Simulation summary

compound & symmetry & functional & lowest zone-centre optic mode frequency (negative when imaginary) [cm^-1] \\
\hline
HfPt2S3Se3 & Cm, monoclinic & MACE-MPA-0+D3(BJ) (machine-learned potential) & 37.15 \\
Hf3PtS8 & P2/m, monoclinic & MACE-MPA-0+D3(BJ) (machine-learned potential) & 47.22 \\
Ca2CdBi2 & Cmc21, orthorhombic & PBEsol & 35.29 \\
Mg3Y3AuCu2 & P-62m, hexagonal & PET-OMAD-S (machine-learned potential) & 83.15 \\